Calculated properties

BiTaO$_4$(010) contacted by Al(111); r2SCAN+rVV10 with HSE06 band edges (remark: this method failed a lab check: a barrier's change between two metals on one substrate); Schottky barrier to the conduction band: 1.55 eV; Schottky barrier to the valence band: 2.67 eV
Ge$_{0.875}$Sn$_{0.125}$/Si$_{0.78125}$Ge$_{0.125}$Sn$_{0.09375}$ heterostructure on a (001) Ge$_{0.96875}$Sn$_{0.03125}$ substrate; HSE06 + spin-orbit coupling; valence band offset ΔE$_v$ (positive if lower in Si$_{0.78125}$Ge$_{0.125}$Sn$_{0.09375}$): 0.553 eV; calculated band gap of Si$_{0.78125}$Ge$_{0.125}$Sn$_{0.09375}$: 0.549 eV
BeO(0001)A/rhombohedral MoS$_2$(0001) heterojunction; r2SCAN+rVV10 with HSE06 band edges; valence band offset ΔE$_v$ (positive if lower in MoS$_2$): -1.87 eV; conduction band offset ΔE$_c$ (positive if lower in MoS$_2$): 6.32 eV
Na$_2$Cd$_3$Cl$_8$ [R-3m]; r2SCAN meta-GGA; epitaxial strain on 4H-SiC(0001) at the optimal symmetry-conserving lattice match: 19.8 %; minimal coincident interface area (MCIA) with 4H-SiC(0001) at 2% tolerance: 123 Å²; in-plane strain for the best simple match to a 4H-SiC(0001) substrate without symmetry breaking: 19.8 %; ε$_{misfit}$ on 4H-SiC(0001) (best simple lattice match): 19.8 %